r²SCAN gives Cd3MnSe4 (R3m) (remark: not the ground state) a mean atomic volume of 28.0 A^3/atom.
In the lab, unstrained Se (P3121) shows a band gap of 1.8 eV (0 K). rMGGAC predicts that t-Se (+1.6% biaxial strain in the (11-20) plane, other dimensions held) has a computed electronic band gap of 1.48 eV.
GW (G0W0@HSE06) gives HfZrS4 (P2/m) a computed electronic band gap of 1.99 eV.
r²SCAN predicts that LiTaIrAl (F-43m) (+3% biaxial strain in the (001) plane) has a calculated density of 11.39 g/cc, a mean distance to the closest neighbouring atom of 2.683 Å, a shortest bond length from Al to its first coordination sphere of 2.683 Å, a d_max from Al to its first coordination shell of 2.683 Å and a (001) out-of-plane strain of -2.795 %.
LDA (VWN) predicts that tetragonal Nb2VAu (#123) has a computed electronic band gap of 0.00 eV.
HSE gives trigonal Nb4V2CN (#164) a computed electronic band gap of 0.00 eV.
SevenNet-0 (machine-learned potential) predicts that hexagonal NbPdGe (#194) has a mean atomic volume of 15.9 A^3/atom.
PET-OMAD-S (machine-learned potential) predicts that tetragonal BeHg3Te4 (#121) has a Hill-averaged shear modulus G_H of 15.33 GPa, an E_VRH of 41.38 GPa, an elastic constant C11 of 58.00 GPa, an elastic constant C12 of 39.95 GPa, an elastic constant C13 of 39.99 GPa and an elastic constant C33 of 57.60 GPa.
vdW-DF-cx predicts that HfSnSe4 (P2/m) has a computed electronic band gap of 0.00 eV.
r²SCAN predicts that Ta2WMo3 (Amm2) has a lattice parameter along the a axis of 3.192 Å, a unit-cell edge length b of 4.580 Å, a c-axis lattice parameter of 13.44 Å, a calculated density of 14.09 g/cc and a mean distance to the closest neighbouring atom of 2.719 Å.
r²SCAN gives monoclinic CuBTeSe (#9) an ε(0) of 10.9.
GGA-PBEsol gives monoclinic LuScTa2O8 (#3) an ε(0) of 21.8.
r²SCAN predicts that orthorhombic VNiIrPt (#47) has a lattice parameter along the a axis of 3.610 Å, a unit-cell edge length b of 3.763 Å, a c-axis lattice parameter of 3.901 Å, a calculated density of 15.57 g/cc and a mean distance to the closest neighbouring atom of 2.607 Å.
r2SCAN+D3(BJ) predicts that rhombohedral MgCdZn5S7 (#160) has a mean atomic volume of 20.4 A^3/atom.
r²SCAN predicts that trigonal CaTiTeO6 (#149) has an average electron effective mass of 0.86 m_e.
GGA-PBEsol gives hexagonal BaLa (#187) an enthalpy of formation of 0.19 eV/atom.
GGA-PBEsol predicts that orthorhombic TiPd3Au2 (#65) has a min. optical phonon freq. at Γ (imag. as negative) of 88.76 cm-1.
AM05 gives orthorhombic Nb (#70) an electronic density of states near the Fermi level (within about 0.2 eV) of 1.116 states/eV per atom and an average Fermi velocity of 5.551 10⁵ m/s.
PET-MAD-S 1.6 (machine-learned potential) predicts that tetragonal BeSiN2 (#122) has an enthalpy of formation of -1.40 eV/atom.
PET-OMAD-S (machine-learned potential) gives monoclinic BaCaSn2Te4 (#10) a mean atomic volume of 34.3 A^3/atom.
PET-OMat-S (machine-learned potential) gives tetragonal Sc2Al2BiSb (#107) a min. optical phonon freq. at Γ (imag. as negative) of 59.76 cm-1.
PET-OMat-S (machine-learned potential) gives rhombohedral NaInS2 (#160) a min. optical phonon freq. at Γ (imag. as negative) of 98.05 cm-1.
GGA-PBEsol predicts that tetragonal MgCdSc8Zr2 (#139) has a computed electronic band gap of 0.00 eV.
HSEsol gives hexagonal Zr3Ag3Cu2 (#189) a computed electronic band gap of 0.00 eV.